DFT results

compound & symmetry & method & result \\
\hline
triclinic RbWB$_{3}$O$_{8}$ & P1, no. 1 & r2SCAN meta-GGA & density 3.64 g/cm³; cohesive energy 6.31 eV/atom \\
tetragonal Re$_{3}$BeAlSi$_{4}$ & P4/nmm, no. 129 & r2SCAN meta-GGA & density 10.26 g/cm³; cohesive energy 5.85 eV/atom; states at Fermi level 0.06 per eV per atom \\